Computed values

Task: estimate the r2SCAN meta-GGA result for a vanadium dopant on a molybdenum site (15-fold site) in mu-Fe₇Mo₆ (doped with 16.7% vanadium) (remark: doubtful).
Answer: density of states within about 0.4 eV of the Fermi level 0.933 states/eV per atom, spin polarisation near the Fermi level -4.01 %, net spin moment of the cell 14.37 μB and largest spin moment on one atom 2.745 μB

Q: What does GGA-PBEsol give for rhombohedral CuAlTe₂ (space group R3̄m)?
A: The density of states within about 0.4 eV of the Fermi level is 0.394 states/eV per atom.

Task: estimate the GGA-PBEsol result for a neutral nitrogen-on-carbon antisite (N(C)) in hexagonal CrMo₃C₂N₂ (space group P6̄m2) (supercell of 32 atoms).
Answer: density of states within about 0.4 eV of the Fermi level 0.410 states/eV per atom

Q: What does GGA-PBEsol give for orthorhombic KLaTa₂O₆ (space group Cmmm)?
A: The density of states within about 0.4 eV of the Fermi level is 0.287 states/eV per atom.

Q: What does GGA-PBEsol give for a zinc dopant on a silicon site (Zn(Si)) (site 3 of 5) in orthorhombic W₄GeSi₇ (space group Amm2) (on 1 of 14 sublattice sites)?
A: The density of states within about 0.4 eV of the Fermi level is 0.241 states/eV per atom.

Q: What does GGA-PBEsol give for hexagonal HfWN₂ (space group P6̄)?
A: The density of states within about 0.4 eV of the Fermi level is 0.128 states/eV per atom.

Task: estimate the GGA-PBEsol result for a freestanding sheet of TaSnSe₂S₂.
Answer: density of states within about 0.4 eV of the Fermi level 0.325 states/eV per atom and energy of mixing from TaSnS4 and TaSnSe4 as such sheets -7.527 meV/atom

Q: What does GFN1-xTB (tight binding) give for trigonal Si₃CGe₂ (space group P3m1)?
A: The density of states within about 0.4 eV of the Fermi level is 0.104 states/eV per atom.

Task: estimate the optB88-vdW result for cubic Ti₁₂Al₃InN₄ (space group Im3̄m).
Answer: density of states within about 0.4 eV of the Fermi level 0.991 states/eV per atom

Q: What does GGA-PBE give for a neutral rhodium-on-zinc antisite (Rh(Zn)) in tetragonal Y₂RhZn (space group P4/mmm) (supercell of 32 atoms)?
A: The density of states within about 0.4 eV of the Fermi level is 0.660 states/eV per atom.

Q: What does GGA-PBE give for hexagonal close-packed Ru?
A: The density of states within about 0.4 eV of the Fermi level is 0.778 states/eV per atom.

Task: estimate the GGA-PBEsol result for body-centered cubic Li.
Answer: density of states within about 0.4 eV of the Fermi level 0.488 states/eV per atom, shear modulus (Hill average) 4.31 GPa, Young's modulus (Hill average) 11.71 GPa, elastic constant C11 14.82 GPa, elastic constant C12 13.29 GPa and elastic constant C44 10.97 GPa
Experiment gives it a shear modulus of 4.2 GPa (β (bcc, A2)), a Young's modulus of 11.7 GPa (bcc), a C11 of 13.4 GPa (single crystal, 298 K), a C12 of 11.44 GPa (bcc, single crystal, 298 K) and a C44 of 8.8 GPa (300 K).

Task: estimate the GGA-PBEsol result for cubic FeIn₂O₄ (space group Fd3̄m) (remark: doubtful).
Answer: density of states within about 0.4 eV of the Fermi level 0.437 states/eV per atom and spin polarisation near the Fermi level -93.94 %

Task: estimate the GGA-PBEsol result for Sc substituting for Zr (site 2 of 3) in HfZr5N6 (space group P-1) (1 in 10).
Answer: density of states within about 0.4 eV of the Fermi level 0.302 states/eV per atom

Q: What does r2SCAN meta-GGA give for a bismuth dopant on a lithium site (Bi(Li)) in cubic MnPd₂Li (space group Fm3̄m) (on 1 of 8 sublattice sites)?
A: The density of states within about 0.4 eV of the Fermi level is 0.302 states/eV per atom, the spin polarisation near the Fermi level is -9.17 % and the largest spin moment on one atom is 4.153 μB.

Q: What does PBE+D3(BJ) give for V substituting for Mo (site 1 of 3) in NbMo3S8 (space group Pmm2) (1 in 6) (remark: doubtful)?
A: The density of states within about 0.4 eV of the Fermi level is 0.359 states/eV per atom.

Task: estimate the r2SCAN meta-GGA result for tetragonal ScZrCu₂ (space group P4/mmm).
Answer: density of states within about 0.4 eV of the Fermi level 0.958 states/eV per atom

Q: What does WC give for tetragonal V₂Al₅ (space group P4/mbm)?
A: The density of states within about 0.4 eV of the Fermi level is 0.598 states/eV per atom.

Task: estimate the PBE+SOC result for a carbon dopant on a nitrogen site (C(N)) (site 2 of 3) in trigonal Hf₅TiN₆ (space group P3̄m1) (doped with 16.7% carbon).
Answer: density of states within about 0.4 eV of the Fermi level 0.302 states/eV per atom

Q: What does r2SCAN meta-GGA give for Ta substituting for Nb in Hf2Ti2NbN5 (space group R3m) (1 in 4)?
A: The density of states within about 0.4 eV of the Fermi level is 0.369 states/eV per atom.

Task: estimate the SCAN result for a neutral tin-on-germanium antisite (Sn(Ge)) in rhombohedral SnGe (space group R3̄m) (supercell of 28 atoms).
Answer: density of states within about 0.4 eV of the Fermi level 0.072 states/eV per atom

Task: estimate the GGA-PBE result for hexagonal TiMoTe₄ (space group P6̄m2).
Answer: density of states within about 0.4 eV of the Fermi level 0.417 states/eV per atom

Task: estimate the r2SCAN meta-GGA result for Ga substituting for Fe in SrFeO2 (space group P4/mmm) (1 in 8).
Answer: density of states within about 0.4 eV of the Fermi level 0.298 states/eV per atom, spin polarisation near the Fermi level -65.88 %, net spin moment of the cell 23.71 μB and largest spin moment on one atom 3.360 μB

Q: What does GGA-PBE give for monoclinic Si₆C₅Ge (space group Cm)?
A: The density of states within about 0.4 eV of the Fermi level is 0.086 states/eV per atom.

Q: What does revTPSS give for tetragonal TiNiSi₂ (space group P4/mmm)?
A: The density of states within about 0.4 eV of the Fermi level is 0.499 states/eV per atom.

Q: What does GGA-PBEsol give for a germanium dopant on an indium site (Ge(In)) in rhombohedral CuInSe₂ (space group R3m) (on 1 of 7 sublattice sites)?
A: The density of states within about 0.4 eV of the Fermi level is 0.175 states/eV per atom.

Task: estimate the PBE+D3(BJ) result for monoclinic ZrTiTe₄ (space group C2/m).
Answer: density of states within about 0.4 eV of the Fermi level 0.436 states/eV per atom, Drude plasma energy (mean over directions) 3.162 eV, resistivity times mean free path, ρλ (mean over directions) 24.96 10⁻¹⁶ Ω m² and energy of mixing from ZrTe2 and TiTe2 in the P-3m1 structure 15.28 meV/atom

Task: estimate the GGA-PBE result for a neutral aluminum interstitial (Alᵢ) in trigonal PdNiAl₃ (space group P3m1) (supercell of 30 atoms).
Answer: density of states within about 0.4 eV of the Fermi level 0.229 states/eV per atom

Q: What does GGA-PBEsol give for an antimony dopant on a silicon site (Sb(Si)) (site 2 of 3) in monoclinic Pd₄GeSi₃ (space group Pm) (doped with 16.7% antimony, biaxially strained by -3% in the ordered crystal's own (010) plane)?
A: The density of states within about 0.4 eV of the Fermi level is 0.304 states/eV per atom.

Q: What does GGA-PBEsol give for monoclinic HfTa₂C₃ (space group C2/m)?
A: The density of states within about 0.4 eV of the Fermi level is 0.274 states/eV per atom.

Task: estimate the r2SCAN meta-GGA result for a chromium dopant on a molybdenum site (Cr(Mo)) in rhombohedral W₃Mo (space group R3̄m) (biaxially strained by +1% in the (0001) plane ({111} in cubic notation), 12.5% replaced by chromium) (remark: doubtful).
Answer: density of states within about 0.4 eV of the Fermi level 0.490 states/eV per atom

Task: estimate the PBE+D3(BJ) result for a neutral selenium-on-sulfur antisite (Se(S)) in trigonal NbWSSe₃ (space group P3m1) (supercell of 24 atoms).
Answer: density of states within about 0.4 eV of the Fermi level 0.389 states/eV per atom